{"formula": "Cu2CdGeSe3S", "sg": "Cm", "xc": "r2SCAN+rVV10", "V/N [A^3/atom]": 22}
{"formula": "Mg11Ti3O14", "sg": "R3", "xc": "HSE", "calculated bandgap [eV]": 2.0}
{"formula": "La2Ta2O7Br2", "sg": "C2/m", "xc": "r²SCAN", "bulk modulus B [GPa]": 78}
{"formula": "NaHf3N4 (0001) surface", "sg": "R-3m", "xc": "GGA-PBEsol", "workfunction [eV]": 2.3}
{"formula": "NaAlI4", "sg": "Pnma", "case": "tellurium at the iodine position", "xc": "the study of a defect (r2SCAN+rVV10, against HSE06's band edges)", "acceptor PL peak energy [eV]": 1.92, "ΔHf of the defect at EF = E_VBM + Eg/2 in its most favorable growth limit [eV]": 1.03}
{"formula": "Mg2Ta2Mo3N8", "sg": "Cmcm", "xc": "an optimally tuned hybrid (PBE-based)", "tuned SR EXX fraction [%]": 5.4, "⟨r²⟩ − ⟨r⟩² of the Wannier function used for tuning [Å²]": 3.63}
{"formula": "TaNbC", "sg": "P2_1/m", "case": "neutral vacancy on the carbon sublattice", "xc": "r²SCAN", "change in total supercell magnetisation on introducing a vacancy [μB]": 0.00}
{"formula": "Hg3(BF4)AsTe", "sg": "P3m1", "xc": "r2SCAN+rVV10", "V/N [A^3/atom]": 21}